DFT results

| formula | case | theory | remark | change in apparent activation energy relative to the clean surface, both measured from the gas phase [eV] |
|---|---|---|---|---|
| CH$_3$CH$_2$I* → CH$_2$CH$_2$I* + H* on Ru(0001) precovered with 4.9 C$_2$H$_5$/nm² | surface cell area 1.02 nm² | rev-vdW-DF2 | this method missed its lab check on clean surfaces' barriers; the layer has a lower arrangement that the search missed; the barrier may be too high, as the path starts above the reactants' lowest state; the search may have missed a lower arrangement of the layer; the clean surface's value is doubtful | 1.59 |